Calculated properties

Q: What does r²SCAN give for the (C_B + Vac_N) complex in hexagonal boron nitride (at the experimental lattice parameters, charge state -2)?
A: The Bader charge of N (one atom 1.4 Å from the defect's centre) is -2.18 e, the Bader charge of N (one atom 1.9 Å from the defect's centre) is -1.78 e, the Bader charge of B (one atom 2.0 Å from the defect's centre, the lower in value of 2 sorts there) is 2.04 e, the Bader charge of B (one atom 2.0 Å from the defect's centre, the higher in value of 2 sorts there) is 2.22 e, the Bader charge of B (one atom 2.2 Å from the defect's centre) is 2.22 e and the Bader charge of N (one atom 2.4 Å from the defect's centre) is -2.23 e.

Task: estimate the r²SCAN result for an In atom (with a share of the trapped electrons; neighbours O at 2.14, 2.22, 2.27, 2.30 and 2.43 Å; nearest metal Zn at 2.68 Å; 1.85 Å from the defect) at an O vacancy (charge 0; the missing O was bonded to 1 In and 2 Zn; nearest metals Zn at 1.6 Å, Zn at 1.6 Å, In at 1.8 Å, In at 3.1 Å and In at 3.6 Å) in a-In-Zn-O (cation ratio In:Zn = 5:1) (remark: such values missed their lab check, which had only other elements; a learned potential made the glass).
Answer: quadrupole coupling C_Q of ¹¹⁵In -250 MHz and field-gradient asymmetry η 0.23

Task: estimate the r2SCAN ΔSCF on r2SCAN+rVV10 geometries result for an F atom (bonded to Mo, and to Ti of the surface; F-Mo 2.06 Å, F-surface Ti 2.03 Å) of intact adsorbed MoF6 on surface-hydroxylated anatase TiO2(001) (4.7 OH_t/nm²) (surface coverage 0.78 nm⁻²) (remark: its lab check passed, but had no case like this; the real surface's full reconstruction is left out; at best metastable, as a reacted form is lower).
Answer: core-level F 1s binding energy (from the vacuum level of the adsorbate-free surface, calibrated to one measured line) 690.92 eV

Task: estimate the HISS result for nitrogen substituting for oxygen near the interface of amorphous Al2O3 on amorphous InGaZn4O7 (distance to interface 1 = 1.0 Å, in a-InGaZn4O7, nearest neighbors 1 × Al, 2 × Ga, 1 × Zn) (remark: one site in one model; a nearby site is lower; a lower state of another sort isn't counted; includes a wider rearrangement of the stack; not converged with the cell's size; an unsure charge correction; the same calculation in HSE06 missed its lab check).
Answer: effective correlation energy U (charge +4) -0.19 eV

Q: What does HSE06 give for near-interfacial O_i defect in an a-HfO2/a-In2O3 stack (on the amorphous HfO2 side of interface 2 at 0.3 Å, 1 Hf + 2 O neighbours in the +2 state and 3 Hf in the -2 state, Fermi level at the valence-band maximum of amorphous In2O3, isolated O2 molecules as reservoir) (remark: one site in one model; not converged with the cell's size; its depth differs with its charge; not checked against measurements)?
A: The formation energy (charge -1) is 2.78 eV.

Q: What does r2SCAN+rVV10 give for the band of the Si-O stretch of OH bonded to Hf and Si (one mode per cell) at the reacting site after the step O-H* + HfI4 → O-HfI3* + HI on Q³ α-cristobalite SiO2(101) surface (4.9 SiOH nm⁻²) (1.6 nm² surface cell) (remark: the product may have lower forms)?
A: The mean length of the stretching bonds is 1.679 Å and the Cartesian force constant between the bond's two atoms (along the bond) is 18.0 eV/Å².

Q: What does binary-encounter-Bethe (BEB) theory on G0W0 levels//ωB97X-D3(BJ) give for gaseous GaCl2(OSiH3) (name: dichloro(siloxo)gallium) (remark: not checked against measurements)?
A: The electron-impact ionization rate coefficient (Maxwellian electrons, kT = 2 eV) is 2e-16 m³/s, the electron-impact ionization rate coefficient (Maxwellian electrons, kT = 3 eV) is 2.2e-15 m³/s, the electron-impact ionization rate coefficient (Maxwellian electrons, kT = 5 eV) is 1.7e-14 m³/s and the electron-impact ionization rate coefficient (Maxwellian electrons, kT = 10 eV) is 9.7e-14 m³/s.

Q: What does HSE06 at r2SCAN's lattice give for the point defect Li_Ga in monoclinic gallium oxide (+1 charge state, 4-fold coordinated Ga site, Cs symmetry) (remark: the ground state's spin is unsure)?
A: The mean distance from Li to 3 O neighbours (for the defect's Li) is 1.878 Å.

Task: estimate the r²SCAN result for an O atom (bonded to 1 Ga and 3 Zn; 3.34 Å from the defect) at interstitial H (charge -1; as a hydroxyl; nearest metals Zn at 2.5 Å, Zn at 2.5 Å, Zn at 2.8 Å, Zn at 2.9 Å and Ga at 3.0 Å) in a-Ga-Zn-O (cation ratio Ga:Zn = 1:5) (remark: not checked against measurements; a learned potential made the glass; metals trap two of the electrons, and in HSE06 such forms are almost never as stable as charge +1; includes a lasting rearrangement of the glass; without the cell's charged background, about 0.2 eV higher per unit of positive charge; with the core hole its sign may differ).
Answer: initial-state O 1s binding-energy shift (relative to its element's mean in the defect-free film) -0.18 eV and initial-state O 1s binding-energy shift (relative to the same atom without the defect) -0.09 eV

Q: What does rev-vdW-DF2//r2SCAN+rVV10 give for the reaction 1/2 N2(g) → N(surface) on initially clean Mo(211) after adsorption of 4.1 N atoms per nm² (0.97 nm² supercell) (remark: r2SCAN+rVV10 missed its lab check; a rebuilt layer, which a real surface needn't reach; r2SCAN+rVV10's magnetism here may be an artefact)?
A: The mean reaction energy (from zero up to this coverage) is -1.58 eV and the mean reaction energy (from 2.1 per nm² up to this coverage) is -1.58 eV.

Q: What does HISS give for the point defect Ir_Zn in wurtzite zinc oxide (net magnetization 2 μB (q = +1), 3 μB (q = 0)) (remark: a lower electronic state was found; one vibration describes it poorly; from an extrapolated curve; such barriers missed their lab check, and real ones can be far lower)?
A: The Marcus capture barrier (electron capture at charge +1) is 0.21 eV, the classical capture barrier from the configuration-coordinate curves (hole capture at charge 0) is 0.91 eV and the Marcus capture barrier (hole capture at charge 0) is 0.07 eV.

Task: estimate the r2SCAN on HSE06 geometries result for Rh on Si's site in 4H-SiC (space group P63mc) (4H polytype, charge 0, spin 1/2, on the hexagonal site of Si, about Cs symmetry, nucleus: C with 4 Si at 1.88 to 1.89 Å, 4.76 Å from the atom with the most spin).
Answer: net spin on the atom (in its Voronoi cell) 0.020 electrons

Task: estimate the r2SCAN+rVV10 result for a C atom (in C3H7O; bonded to 3 H and C; C-C 1.52 Å) of reacted iPrOH (split into C3H7O (on Si) and H (on N)) on adsorbate-free β-Si3N4(0001) (surface coverage 0.67 nm⁻²) (remark: the surface is metastable, as it has a lower form; other products may be lower).
Answer: bond length C-H 1.09 Å and height above the adsorbate-free surface's top heavy atom 3.5 Å

Task: estimate the r2SCAN-D4//rev-vdW-DF2 result for solid Ga(CH2SiMe3)3 (CH2SiMe3 has SMILES C[Si](C)(C)[CH2-]) (molecular crystal, P-1 symmetry, primitive-cell Z = 2, hypothetical structure with the In analogue as template) (remark: the same calculation in rev-vdW-DF2 missed its lab check on differences between like compounds; melting and decomposition are ignored; this method overstates metal-organics' vapor pressures, on average over tenfold).
Answer: log10 of the vapor pressure in Pa (0 °C) 2.0, log10 of the vapor pressure in Pa (25 °C) 3.5, log10 of the vapor pressure in Pa (50 °C) 4.7, log10 of the vapor pressure in Pa (100 °C) 6.7 and sublimation temperature at a vapor pressure of 1 Torr 275 K

Task: estimate the r²SCAN result for an additional atom of silver in titanium carbide (space group No. 225) (kick-out configuration on an C site).
Answer: Bader charge of Ag -0.38 e, magnetic moment of Ag 0 μB, relaxation volume 22.5 Å³, shortest Ag-C distance 2.20 Å and shortest Ag-Ti distance 2.40 Å

Task: estimate the PW6B95-D3(BJ)//ωB97X-D3(BJ) result for the gas-phase ligand exchange Al(N(CH3)2)3 + Si2H6 → AlH(N(CH3)2)2 + CH3N(CH3)SiH2SiH3 (remark: not checked against measurements; the saddle lies below the separated products).
Answer: activation enthalpy at 298 K (from separated reactants, singlet path) 7.0 kJ/mol